Simulation summary

Within a learned potential, ordered Mg$_{0.5}$Zn$_{0.5}$S (Pna2$_{1}$) (pair: Mg Zn) is found to have a ML-potential energy change for the most favourable interchange of two atoms (ML-relaxed cells, not DFT-relaxed) of 0.00 eV and a machine-learned potential energy difference, lowest competing ordering minus the given structure, in cells relaxed by that potential and not by DFT (smallest cells, or any size if clearly below that structure) of -4 meV/atom.
Within Boltzmann equation in r2SCAN, Cu$_{2}$ZnSiTe$_{2}$S$_{2}$ (C2) is found to have a relative coherence contribution to the lattice thermal conductivity at 300 K (BTE, r2SCAN) of 1.34 %, a lattice thermal conductivity anisotropy ratio κ$_{max}$/κ$_{min}$ at 300 K (BTE, r2SCAN) of 1.06, a smallest principal value of the lattice thermal conductivity tensor at 300 K calculated with the r²SCAN functional of 5.74 W m⁻¹ K⁻¹, a mean phonon Γ/ω at 300 K (r2SCAN BTE) of 2.43 % and a κ$_{l}$,avg (300 K, phonon BTE, r2SCAN) of 5.89 W m⁻¹ K⁻¹.
LaCr$_{3}$(BO$_{3}$)$_{4}$ (R32) (temperature: 300, mass of: B, mass: 1.0) was studied in Boltzmann equation in r2SCAN+U, with B's mass set to 1, where its average frequency-normalised phonon broadening at 300 K from Boltzmann transport in r2SCAN+U with a modified mass for one element equals 1.07 %, its relative coherence contribution to the lattice thermal conductivity at 300 K (BTE, r2SCAN+U, mass of one element modified) equals 4.71 %, its relative contribution of four-phonon processes to the scattering of heat-carrying modes at 300 K, from the r²SCAN+U Boltzmann transport equation with the atomic mass of one element modified equals 17.1 % and its mean free path above which phonons carry half of the heat at 300 K (Boltzmann transport equation, r²SCAN+U, altered mass for one element) equals 23.4 nm.
the monoclinic Li$_{2}$SnO$_{3}$ (001) surface (C2/c) was studied in DFT-r2SCAN, where its surface energy σ equals 0.8 J m⁻².
the fluorite-type PtSn$_{2}$ (110) surface was studied in DFT-r2SCAN, where its work function equals 4.5 eV.
spinel MgCr$_{2}$O$_{4}$ (temperature: 300, mass of: Mg, mass: 54.9) was studied in Boltzmann equation in r2SCAN+U, with Mg's mass set to 54.9 (remark: without scattering by spins), where its orientation-averaged phonon thermal conductivity at 300 K from the Boltzmann transport equation using r²SCAN+U and a modified mass for one element equals 51.63 W m⁻¹ K⁻¹, its phonon thermal conductivity κ$_{ph}$ in the best heat-conducting direction at 300 K with the mass of one atomic species altered (Boltzmann transport, r2SCAN with a Hubbard U correction) equals 51.63 W m⁻¹ K⁻¹, its minimum over directions of the lattice thermal conductivity κ$_{l}$ at 300 K from r2SCAN+U Boltzmann transport with mass substitution on one element equals 51.63 W m⁻¹ K⁻¹, its lattice thermal conductivity anisotropy ratio κ$_{max}$/κ$_{min}$ at 300 K (BTE, r2SCAN+U, one element's mass changed) equals 1.00, its average isotopically pure lattice thermal conductivity at 300 K (BTE, r2SCAN+U, atomic mass of one element modified) equals 53.65 W m⁻¹ K⁻¹ and its r²SCAN+U phonon BTE thermal conductivity in the a direction at 300 K with a modified mass for one atomic species equals 51.63 W m⁻¹ K⁻¹.
Within DFT-r2SCAN, intermetallic NiGa$_{5}$ (I4/mcm) is found to have a shear modulus of 52 GPa and an elastic modulus of 130 GPa.
Within r2SCAN, from the optical spectrum, intermetallic Zr$_{5}$CuBi$_{3}$ (P6$_{3}$/mcm) is found to have a plasma frequency of the conduction electrons of 2.83 eV.
Within derived from AMSET without the carriers' screening of phonons (r2SCAN's bands fitted to HSE06's, with spin-orbit coupling), and from the phonons' Boltzmann equation (r2SCAN), zinc gallium sulfide (ZnGa$_{2}$S$_{4}$) (P-42m) is found to have a dimensionless figure of merit at 600 K, optimised over electron concentration, with the phonon thermal conductivity scaled from 300 K of 0.028.
ordered Mg$_{0.25}$Zn$_{0.75}$Se (I-42m) was studied in strained cells' levels (r2SCAN, without spin-orbit coupling), where its electron deformation potential equals 5.3 eV.
Within Boltzmann equation in r2SCAN, with Ca's mass set to 10, CaSiTeO$_{6}$ (P312) (temperature: 300, mass of: Ca, mass: 10.0) is found to have a coherence fraction κ$_{C}$/(κ$_{P}$ + κ$_{C}$) at 300 K from r2SCAN BTE calculations with one element's mass modified of 1.43 %, a Γ$_{4ph}$/Γ$_{total}$ of heat-carrying phonons at 300 K (r2SCAN, BTE, mass of one element changed) of 2.1 %, a phonon MFP at 50% κ$_{L}$ accumulation at 300 K from the r2SCAN BTE with the atomic mass of one element modified of 54.3 nm, a BTE-calculated LTC along the a axis at 300 K using r2SCAN with one element assigned a different mass of 22.44 W m⁻¹ K⁻¹, a phonon thermal conductivity along the b axis at T = 300 K from r²SCAN Boltzmann transport calculations with the mass of one atomic species modified of 22.44 W m⁻¹ K⁻¹ and a κ$_{ph}$ ∥ c (300 K, phonon BTE, DFT-r2SCAN, modified mass for one element) of 7.34 W m⁻¹ K⁻¹.
Within DFT-r2SCAN, actinium aluminum oxide (AcAlO$_{3}$) (Pm-3m) is found to have a mass per unit volume of 8.70 g/cm³, an energy relative to competing phases of -112 meV/atom and an E$_{coh}$ of 6.72 eV/atom.